a-Hf<sub>0.7</sub>Ga<sub>0.3</sub>O<sub>1.85</sub>/4H-SiC interface / dielectric-dependent PBE0 (remark: a learned potential made the glass) / calculated gate dielectric bandgap: 5.968 eV